crystal & space group & theory & remark & alloy formation enthalpy from the I4/mcm parent compounds SrTiO$_{3}$ and CaTiO$_{3}$ [meV atom⁻¹] \\
\hline
SrCaTi2O6 & I-42m & PET-OMAD-S+D3(BJ) (machine-learned potential) & doubtful: the cell and its end members may not have kept one structure & 5.962 \\